Calculated properties

We ran GGA-PBEsol on AgBiOSe in #129 (biaxially strained by +1.5% in the (110) plane) and found that its lowest zone-center optical phonon frequency (negative if imaginary) is 31.33 cm-1. We ran EAM (force field) on TiPdAl in #194 and found that its lowest zone-center optical phonon frequency (negative if imaginary) is -31.52 cm-1. We ran LDA on WC-type molybdenum mononitride in #187 (shear strain of +3.6% between the [11-20] and [0001] directions) and found that its lowest zone-center optical phonon frequency (negative if imaginary) is 467.9 cm-1. We ran GGA-PBEsol on Pt5In in #189 (biaxially strained by +0.8% in the (0001) plane) and found that its lowest zone-center optical phonon frequency (negative if imaginary) is 65.15 cm-1.